Calculated properties

crystal, space group, system, method, remark, result
reaction of SiI2(CH3)2 with HI to form SiI3CH3 and CH4 in the gas phase, -, -, transition-state theory with Eckart tunneling on r2SCAN-D4//ωB97X-D3(BJ), the same calculation in ωB97M-V missed its lab check on rates, common logarithm of the high-pressure limiting rate coefficient in cm³ molecule⁻¹ s⁻¹ at 100 °C -38.3; common logarithm of the high-pressure limiting rate coefficient in cm³ molecule⁻¹ s⁻¹ at 200 °C -33.1; common logarithm of the high-pressure limiting rate coefficient in cm³ molecule⁻¹ s⁻¹ at 300 °C -29.7; common logarithm of the high-pressure limiting rate coefficient in cm³ molecule⁻¹ s⁻¹ at 400 °C -27.3
beta-Si3N4, -, "vacancy on the N sublattice adjacent to C on the N site, at N sites with 3 Si neighbors (average 1.73 Å) and 3 Si neighbors (average 1.74 Å), spin moment 0 μB in the 0 charge state and 1 μB in the -1 charge state", DD-r2SCAN, -, (0/−) charge transition level above the VBM 4.06 eV; (0/−) charge transition level below the CBM 2.89 eV
Ga-Zn-O in the amorphous phase (Ga:Zn at. ratio 5:1), -, "O atom (bonded to 3 Ga; 2.58 Å from the defect) at interstitial H (charge -1; as a hydroxyl; nearest metals Zn at 2.5 Å, Ga at 2.5 Å, Zn at 2.6 Å, Ga at 2.8 Å and Ga at 3.0 Å)", DFT-r2SCAN, "not checked against measurements; a learned potential made the glass; metals trap two of the electrons; without the cell's charged background, about 0.2 eV higher per unit of positive charge; with the core hole its sign may differ", initial-state O 1s core-level binding energy shift relative to the O average in the defect-free film 0.33 eV; initial-state chemical shift of the O 1s XPS binding energy from the same atom's defect-free value 0.08 eV
reaction of Sn(CH3)2F2 with HF to form Sn(CH3)F3 and CH4 in the gas phase, -, -, transition-state theory with Eckart tunneling on PBE0-D3(BJ)//ωB97X-D3(BJ), the same calculation in ωB97M-V missed its lab check on rates, common logarithm of the high-pressure limiting rate coefficient in cm³ molecule⁻¹ s⁻¹ at 100 °C -25.8; common logarithm of the high-pressure limiting rate coefficient in cm³ molecule⁻¹ s⁻¹ at 200 °C -23.1; common logarithm of the high-pressure limiting rate coefficient in cm³ molecule⁻¹ s⁻¹ at 300 °C -21.4; common logarithm of the high-pressure limiting rate coefficient in cm³ molecule⁻¹ s⁻¹ at 400 °C -20.1
HBr adsorbed on the clean ZrN(100) surface, -, "coverage 0.73 per nm², reacted: split into Br (on Zr) and H (on Zr), 1 Br-H bond opened", rev-vdW-DF2, the same calculation in r2SCAN+rVV10 missed its lab check; the program warned about an electronic state, reactive adsorption energy from the gas (negative if exothermic) -2.47 eV
hydroxylated (001) surface of anatase TiO2 with 4.7 terminal OH groups per nm², -, "C atom (in CHO2; bonded to H and 2 O) of the adsorbed product of the step OH* + HCOOH → O2CH* + H2O, surface coverage 0.78 nm⁻²", r2SCAN+rVV10, the real surface's full reconstruction is left out; the product may have lower forms, "C–H bond length 1.10 Å; C–O bond length 1.26 Å; height along the surface normal, measured from the adsorbate-free slab's topmost heavy atom 0.9 Å"
rhombohedral Bi2Se3, R-3m, "vanadium (V, which isn't a vacancy) on Bi's site", r2SCAN+rVV10 with HSE06 band edges, a charge may not be stable; this method missed its lab check, q_max (stable charge states) 1 e
wurtzite GaN, No. 186, "H interstitial adjacent to Mn on the Ga site, charge 0, spin 5/2, about C3v symmetry, nucleus: Ga with 4 N at 1.94 to 1.99 Å, 4.46 Å from the atom with the most spin", PBEsol on HSE06 geometries, the isotropic part lacks core polarization, A_iso(⁶⁹Ga) 23.3 MHz; dipolar hyperfine coupling T(⁶⁹Ga) (A∥ = A_iso + 2T) 1.55 MHz